Simulation summary

r²SCAN gives the P–vacancy complex in Ru [P63/mmc, no. 194] (phosphorus with 12 Ru in its first coordination shell) a minimum P-Ru distance of 2.63 angstrom and a P–vacancy distance (vacancy on the nearest ideal Ru site) of 0.00 angstrom.